Computed values

| Formula | System | Functional | Remark | Electron-impact TICS at 10 eV [Å²] | Electron-impact TICS at 12 eV [Å²] | Electron-impact TICS at 15 eV [Å²] | Electron-impact TICS at 20 eV [Å²] | Electron-impact TICS at 30 eV [Å²] | Electron-impact TICS at 50 eV [Å²] |
|---|---|---|---|---|---|---|---|---|---|
| gaseous GeH(SiH3) | name: hydrido(silyl)germanium | binary-encounter-Bethe (BEB) theory on G0W0 levels//ωB97X-D3(BJ) | not checked against measurements | 0.340 | 1.14 | 2.87 | 5.41 | 8.36 | 9.73 |
| gaseous AsH2(SH) | name: (sulfanyl)arsine | binary-encounter-Bethe (BEB) theory on G0W0 levels//ωB97X-D3(BJ) | not checked against measurements | 0.0351 | 0.762 | 2.24 | 4.64 | 7.60 | 9.34 |
| gaseous W(O)Et4 | name: tetraethyloxotungsten | binary-encounter-Bethe (BEB) theory on G0W0 levels//ωB97X-D3(BJ) | not checked against measurements | 0.353 | 1.37 | 4.90 | 12.4 | 22.9 | 31.0 |
| gaseous LaCl2(NEt2) | name: dichloro(diethylamido)lanthanum | binary-encounter-Bethe (BEB) theory on G0W0 levels//ωB97X-D3(BJ) | not checked against measurements | 0.266 | 1.47 | 5.01 | 11.1 | 19.5 | 26.0 |
| gaseous OsOCl | name: chlorooxoosmium | binary-encounter-Bethe (BEB) theory on G0W0 levels//ωB97X-D3(BJ) | not checked against measurements | 0.178 | 0.788 | 2.05 | 4.53 | 7.70 | 10.2 |
| gaseous PH2 | name: phosphorus dihydride | binary-encounter-Bethe (BEB) theory on G0W0 levels//ωB97X-D3(BJ) | not checked against measurements | 0.0142 | 0.305 | 1.08 | 2.30 | 3.85 | 4.73 |
| gaseous Ge(NH2)2 | name: diamidogermanium | binary-encounter-Bethe (BEB) theory on G0W0 levels//ωB97X-D3(BJ) | not checked against measurements | 0.204 | 1.01 | 2.30 | 4.36 | 7.17 | 9.26 |
| gaseous Co(CF3)(CO)3 | name: tricarbonyl(trifluoromethyl)cobalt | binary-encounter-Bethe (BEB) theory on G0W0 levels//ωB97X-D3(BJ) | not checked against measurements; a ground state's spin is unsure | 0.176 | 0.600 | 1.30 | 3.69 | 9.01 | 14.6 |
| gaseous CoS | name: cobalt monosulfide | binary-encounter-Bethe (BEB) theory on Hartree-Fock orbitals with an ωB97M-V threshold | not checked against measurements | 0.433 | 1.35 | 2.60 | 4.22 | 6.17 | 7.54 |
| gaseous SiH2Cl | name: chlorosilyl radical | binary-encounter-Bethe (BEB) theory on G0W0 levels//ωB97X-D3(BJ) | not checked against measurements | 0.118 | 0.372 | 1.38 | 3.38 | 5.94 | 7.62 |
| gaseous Zn(OEt)2 | name: diethoxozinc | binary-encounter-Bethe (BEB) theory on G0W0 levels//ωB97X-D3(BJ) | not checked against measurements | 0.0139 | 0.593 | 2.00 | 5.53 | 11.0 | 16.1 |
| gaseous SiF(OH)2 | name: fluorodihydroxosilicon | binary-encounter-Bethe (BEB) theory on G0W0 levels//ωB97X-D3(BJ) | not checked against measurements | 0.0635 | 0.220 | 0.624 | 1.96 | 4.36 | 6.70 |
| gaseous Me2NNH2 | name: 1,1-dimethylhydrazine | binary-encounter-Bethe (BEB) theory on G0W0 levels//ωB97X-D3(BJ) | not checked against measurements | 0.128 | 0.593 | 1.48 | 3.79 | 7.39 | 10.5 |
| gaseous SeH(NiPr2) | name: (diisopropylamido)hydridoselenium | binary-encounter-Bethe (BEB) theory on G0W0 levels//ωB97X-D3(BJ) | not checked against measurements | 0.540 | 1.42 | 4.08 | 9.80 | 17.8 | 24.0 |
| gaseous AlCl(NEt2) | name: chloro(diethylamido)aluminium | binary-encounter-Bethe (BEB) theory on G0W0 levels//ωB97X-D3(BJ) | not checked against measurements | 0.489 | 1.17 | 3.57 | 8.41 | 15.1 | 20.2 |
| gaseous SOCl | name: chlorooxosulfur | binary-encounter-Bethe (BEB) theory on G0W0 levels//ωB97X-D3(BJ) | not checked against measurements | 0.00810 | 0.133 | 0.873 | 2.58 | 5.13 | 7.36 |
| gaseous Si(iPr)F2 | name: difluoro(isopropyl)silicon | binary-encounter-Bethe (BEB) theory on G0W0 levels//ωB97X-D3(BJ) | not checked against measurements | 0.102 | 0.309 | 1.16 | 3.79 | 8.20 | 12.1 |
| gaseous BMe2(NiPr2) | name: (diisopropylamino)dimethylborane | binary-encounter-Bethe (BEB) theory on Hartree-Fock orbitals with an ωB97M-V threshold | not checked against measurements | 0.218 | 0.582 | 2.28 | 7.90 | 16.4 | 23.7 |
| gaseous SbMe2(OiPr) | name: isopropoxodimethylantimony | binary-encounter-Bethe (BEB) theory on G0W0 levels//ωB97X-D3(BJ) | not checked against measurements | 0.307 | 1.17 | 3.37 | 8.45 | 15.5 | 21.0 |
| gaseous InPhCl2 | name: dichloro(phenyl)indium | binary-encounter-Bethe (BEB) theory on G0W0 levels//ωB97X-D3(BJ) | not checked against measurements | 0.0673 | 0.983 | 4.05 | 9.51 | 17.0 | 23.2 |
| gaseous Ga(OMe) | name: methoxogallium | binary-encounter-Bethe (BEB) theory on G0W0 levels//ωB97X-D3(BJ) | not checked against measurements | 0.0780 | 0.614 | 1.51 | 3.26 | 5.64 | 7.75 |